Calculated properties

a regular Hf-O bond near the interface of amorphous HfO2 on amorphous In3GaZn2O8, 1.7 Å into the amorphous HfO2 from interface 1, total charge 0, reaction: among the atoms of Hf-O + H2, a step that breaks Zn-O and H-H and forms In-H, Zn-O and O-H
functional: RPBE + transition-state theory with a kT/h prefactor
remark: one path at one site in one model; a more direct path may be much lower; not checked against measurements
log10 of the ZPE-corrected forward rate constant in s⁻¹ at 125 °C: 8.2
log10 of the ZPE-corrected forward rate constant in s⁻¹ at 400 °C: 10.3
decadic logarithm of the ZPVE-corrected rate constant of the reverse reaction in s⁻¹ at 125 °C: 9.4
decadic logarithm of the ZPVE-corrected rate constant of the reverse reaction in s⁻¹ at 400 °C: 11.1

amorphous indium gallium zinc oxide with an atomic ratio of In:Ga:Zn = 3:1:2, O atom (bonded to 2 In and 1 Ga; to 2 In, 1 Ga and 1 Zn without the defect; 2.55 Å from the defect) at an O vacancy holding two H (charge 0; as two H on metals; the missing O was bonded to 2 In, 1 Ga and 1 Zn; nearest metals In at 2.1 Å, In at 2.1 Å, Ga at 2.3 Å, Zn at 2.8 Å and Ga at 3.3 Å)
functional: r2SCAN
remark: not checked against measurements; a learned potential made the glass; includes a lasting rearrangement of the glass; with the core hole its sign may differ
initial-state O 1s core-level shift (CLS) from the mean O binding energy in the defect-free film: 0.23 eV
initial-state oxygen 1s core-electron binding energy minus that of the same atom without the defect: -0.11 eV

dissociation of adsorbed cyclo[CH(SiI3)CHCHCHCH] into adsorbed Cp and adsorbed SiI3 on Si-terminated C54-TiSi2(111)
functional: harmonic transition-state theory on RPBE//rev-vdW-DF2
remark: a lower path, on which other bonds change too, may exist
log10 of the reactive sticking coefficient at 300 °C: -17.4

Rh(111) (clean surface), In atom (in ClIn; bonded to Cl, and to 3 Rh of the surface) of reacted InCl3 (split into ClIn (on Rh) and 2 × Cl (on Rh)), at a coverage of 1.01/nm²
functional: r2SCAN on r2SCAN+rVV10 geometries
remark: other products may be lower
ground-state q_Bader(In): 0.94 e
Bader charge of In with the core hole (hole charge included): 0.97 e
change in adsorbate Bader electron population from the ground state to the core-hole state (overestimates electron transfer): 0.96

amorphous InGaZnO4 with a low mass density of 5.53 g cm⁻³, In atom (bonded to 6 O at 2.06 to 2.26 Å), sample 3, generated by quenching, no defect introduced
functional: HSE06 on r2SCAN geometries
remark: such values missed their lab check, which had only other elements; a learned potential made the glass
¹¹⁵In C_Q: 180 MHz

gas-phase reaction [ZnMe(OEt)]2 → 2 ZnMe(OEt)
functional: r2SCAN-D4//PBE0-D3(BJ)
remark: not checked against measurements
dissociation enthalpy at 298 K: 149.3 kJ mol⁻¹

nitrogen incorporated in place of oxygen in an amorphous oxide of In, Ga and Zn in the atomic ratio 1:4:1, on the O site with neighbors Zn (1.96 Å), Zn (1.98 Å), Ga (2.02 Å) and In (2.17 Å) in the pristine host
functional: HSE06 (relaxed in HSE06)
remark: a learned potential made the glass; not checked against measurements, and a related check on crystals missed; one site in one model
acceptor level (−1/0) below E_c: 1.38 eV
acceptor ionization energy (−1/0): 1.66 eV

aqueous-phase scission of the silicon–tin bond in SiH2(OH)-SnH3 (a molecular model for SiGeSn) by HF, explicit solvation by 3 further H2O, 1 mol dm⁻³ etchant, by an associative mechanism
functional: DLPNO-CCSD(T)/CBS//B3LYP-D4 plus ωB97M-V/SMD solvation
remark: this method missed its lab check
Gibbs free energy of the product complex relative to the separated reactants at 25 °C: -77.2 kJ mol⁻¹

4H-SiC (P63mc), B on C's site next to interstitial H, in its lowest form at each charge
functional: r2SCAN
remark: the pair may not be bound; not checked against measurements
V_rel (q = -2, E_F = VBM): 8.4 Å³
ΔV_rel (q = -2, E_F = E_C): 7.7 Å³
slope of defect formation energy vs. (001) biaxial tensile strain, charge state -2, Fermi level at VBM: -119 meV/%
minimum ∂E_form/∂ε over orientations, uniaxial tension along [100] with lateral relaxation, charge state -2, Fermi level at E_v: -55 meV/%
upper limit over orientations of the formation energy vs. tensile strain slope, uniaxial stress along [100], charge -2, Fermi energy at the valence band edge: -33 meV/%

dissociation of adsorbed 1,3-cyclohexadiene into adsorbed cyclo[CH2CHCHCHCHCH] and adsorbed H on Ni(111), chd: 1,3-cyclohexadiene
functional: rev-vdW-DF2
remark: this method missed its lab check
activation energy from the adsorbed reactant: 0.15 eV
apparent activation energy relative to the gas-phase reactant: -1.65 eV

bare Ru(0001) slab, reaction Hf(NMe2)4 → C8H23HfN4* + H* (by C-H scission; Hf(NMe2)4 = tetrakis(dimethylamido)hafnium) at a full inhibitor layer of ethanethiol (bound by EtSH → C2H5S* + ½ H2; 6.3 per nm²), 10 Pa gas pressure, 1.57 nm² cell
functional: transition-state theory on rev-vdW-DF2//r2SCAN+rVV10
remark: not checked against measurements; a product has no bond to the surface, and might desorb; assumes that the H is carried off; with estimated vibrations
log10 of the net rate per site in s⁻¹ at 150 °C, ignoring competing reactions: -33.3
log10 of the net rate per site in s⁻¹ at 250 °C, ignoring competing reactions: -28.2
log10 of the net rate per site in s⁻¹ at 350 °C, ignoring competing reactions: -24.7

tetragonal (P42/nmc) HfO2 with Sc on 6.25% of the cation sites, compensating vacancies on 1.56% of the O sites and uncompensated vacancies on 1.56% of the O sites, stress-free, one quasi-random Hf30Sc2O62 cell
functional: r2SCAN
remark: not checked against measurements; the tetragonal cell is distorted, and is tetragonal only on average
mean optical dielectric constant: 4.83

(2×1)-reconstructed Si(100) surface with each dimer capped by one OH and one H and all OH on the same side of the row, band of the O-H stretch of OH bonded to Si (3 modes per cell) at the reacting site before the step O-H* + HfCl4 → O-HfCl3* + HCl, simulation cell of 1.2 nm²
functional: rev-vdW-DF2
remark: not checked against measurements
infrared intensity I_⊥ (per cell, field perpendicular to the surface plane): 50 km/mol

reaction Ta(N(CH3)2)3(NH3)* → Ta(HN(CH3)2)(N(CH3)2)2(NH2)* on N-terminated ε-TaN(10-11)
functional: harmonic transition-state theory on r2SCAN+rVV10//rev-vdW-DF2
remark: the same calculation in rev-vdW-DF2 missed its lab check on barriers
log10 of the rate constant of the forward reaction in s⁻¹ at 200 °C: 5.5
log10 of the rate constant of the forward reaction in s⁻¹ at 300 °C: 6.8
log10 of the rate constant of the forward reaction in s⁻¹ at 400 °C: 7.8
common logarithm of the rate constant of the back reaction in s⁻¹ at 300 °C: 4.9

initially bare diamond(100), with symmetric dimers (2×1), after adsorbing 19.8 H per nm², 1.01 nm² cell
functional: r2SCAN+rVV10
remark: a rebuilt layer, which a real surface needn't reach; r2SCAN+rVV10's magnetism here may be an artefact
N_broken (back bonds, per cell): 2

reaction GeHI3(g) + e⁻ → GeHI2⁺(g) + I⁻(g) + e⁻
functional: r2SCAN-D4//ωB97X-D3(BJ)
remark: not checked against measurements
thermochemical threshold at 0 K: 7.10 eV

aqueous cleavage of the Si-Si bond of Si(OH)-Si under the dimer of a nine-atom cage cut from Si(100) and capped with H (a cluster model of silicon) by HF, explicit solvation by 3 further H2O, 1 mol dm⁻³ etchant, by an associative mechanism
functional: r2SCAN-D4/SMD//B3LYP-D4
remark: this method missed its lab check; the change with temperature is unreliable
lg(k/s⁻¹) per bond from Eyring theory at 80 °C and c(etchant) = 1 mol/L: 0.4

cubic boron phosphide, interstitial Cr (Cr(i))
functional: HSE06
nearest-neighbor Cr-B distance (charge state +2): 2.06 Å
nearest-neighbor Cr-B distance (charge state +1): 1.98 Å
nearest-neighbor Cr-B distance (charge state 0): 2.00 Å

Ni(CH2CHCH2)2 on Si-terminated NiSi2(111)
functional: detailed balance with unit sticking on RPBE//rev-vdW-DF2
remark: the same calculation in rev-vdW-DF2 missed its lab check on binding energies
log10 of the rate constant for desorption in s⁻¹ at 200 °C: 2.7
log10 of the rate constant for desorption in s⁻¹ at 300 °C: 5.3
log10 of the rate constant for desorption in s⁻¹ at 400 °C: 7.2

N in place of O at the 180° domain wall on (010) in polar orthorhombic (Pca21) HfO2, with the tetragonal pattern kept and the polar layers in register, charge -1, defect at (0.25, 0.75, 0.25) of the non-polar parent's cell, 3-fold O site, one defect per 53 Å² of wall
functional: PBEsol on r2SCAN+rVV10 geometries
remark: not checked against measurements; uncorrected for its images' field, which can attract the wall
abs(ΔE) between the two domains: 0.000 eV

rutile TiO2 supercell (16 formula units) containing 1 oxygen vacancy and 2 Gd substituting for Ti, stress-free P1 structure, lowest-energy arrangement identified
functional: r2SCAN+rVV10
remark: not checked against measurements; the rutile cell is partly reconstructed; the rutile cell can't hold a distortion that may lower it
ECN of Gd: 6.1
largest Gd displacement magnitude u_max from ideal positions: 0.38 Å
largest O displacement magnitude u_max from ideal positions: 0.46 Å

β-silicon nitride, interstitial O (O(i)), lowest formation energy configuration for each q
functional: DD-r2SCAN
remark: a doubtful state; not checked against measurements
V_rel (q = -2, E_F = VBM): 3.7 Å³
ΔV_rel (q = -2, E_F = E_C): -0.8 Å³
slope of defect formation energy vs. (001) biaxial tensile strain, charge state -2, Fermi level at VBM: -141 meV/%
minimum ∂E_form/∂ε over orientations, uniaxial tension along [100] with lateral relaxation, charge state -2, Fermi level at E_v: -148 meV/%
upper limit over orientations of the formation energy vs. tensile strain slope, uniaxial stress along [100], charge -2, Fermi energy at the valence band edge: 73 meV/%

amorphous indium gallium oxide with an atomic In:Ga ratio of 1:1, In atom (bonded to 6 O at 2.03 to 2.47 Å), sample 3, generated by quenching, no defect introduced
functional: r2SCAN with semicore states
remark: such values missed their lab check, which had only other elements; a learned potential made the glass
¹¹⁵In C_Q: 205 MHz

SiCl on Mo(110), A = 1.12 nm²
functional: RPBE//rev-vdW-DF2
remark: the surface itself rearranges; at best metastable in rev-vdW-DF2; a forced packing, past saturation
average formation energy per adsorbate at a coverage of 14.3 nm⁻², relative to gas-phase SiH4, HCl and H2: 0.05 eV